First-principles data

rutile IrO2(110)/cubic SrO(100) stack / r²SCAN+rVV10 / minimum atom–atom distance between film and substrate 1.94 angstrom / interface dipole potential step ΔV 2.79 eV